Calculated properties

compound	symmetry	case	functional	remark	result
amorphous indium zinc oxide with an atomic In:Zn ratio of 1:5	-	Zn atom (bonded to 4 O; 3.08 Å from the defect) at an O vacancy holding one H (charge -1; as H on metal; the missing O was bonded to 1 In and 3 Zn; nearest metals Zn at 1.6 Å, Zn at 1.9 Å, In at 2.1 Å, Zn at 2.5 Å and Zn at 3.1 Å)	HSE06 on r2SCAN geometries	such values missed their lab check; a learned potential made the glass; it may ionize in a larger cell; metals trap two of the electrons, and in HSE06 such forms are almost never as stable as charge +1	quadrupole coupling C_Q of ⁶⁷Zn 19.8 MHz
RuSi	Pm-3m	Cd migration by the vacancy mechanism, on Ru's site, paired with a vacancy of Ru, rich limits set by the pure elements or spontaneous vacancies, ignoring other compounds	r2SCAN	this method missed its lab check; may not be converged with the cell's size; diffusion in real samples may be far faster	activation energy of diffusion with equilibrium vacancies (Ru-rich) 4.22 eV; activation energy of diffusion with equilibrium vacancies (Si-rich) 3.95 eV
the reaction Mo(PhEt)2* → Mo(cyclo[C(CHCH3)CHCHCHCHCH])(PhEt)* + H* on Mo(321) precovered with 5.4 CO per nm²	-	1.67 nm² cell, PhEt: ethylbenzene	harmonic transition-state theory on rev-vdW-DF2	this method missed its lab check on clean surfaces' barriers; an adsorbate's ring lies on the surface, and has nearly left its metal; the barrier may be too low, as DFT didn't follow the whole path; may be too fast, as any rise to the separated fragments isn't counted	log10 of the forward rate constant in s⁻¹ (200 °C) 5.4; log10 of the forward rate constant in s⁻¹ (300 °C) 6.6; log10 of the forward rate constant in s⁻¹ (400 °C) 7.4
baddeleyite-type hafnium(IV) oxide	-	Ta substitutional on Hf next to a Mg substitutional on Hf (Ta_Hf–Mg_Hf), charge -1, atom: Ta with 7 O at 1.90 to 2.24 Å, part of the defect	r2SCAN	-	Bader charge of Ta (ground state) 2.92 e